| Compound | Space group | System | Method | Remark | ΔE_f relative to the most stable H site (Cu-rich limit set by E_f = 0 for a native defect) [eV] | ΔE_f relative to the most stable H site (Al-rich limit set by E_f = 0 for a native defect) [eV] | Formation energy relative to the most stable H site, at the midpoint of the chemical potential range [eV] |
|---|---|---|---|---|---|---|---|
| CuAl | C2/m, No. 12 | H at a vacancy of Cu near Cu on Al's site, replacing one 4i Al atom whose nearest neighbor is Cu at 2.43 Å, cell with β = 125° | DFT-r2SCAN | not checked against measurements | 0.54 | 1.20 | 0.77 |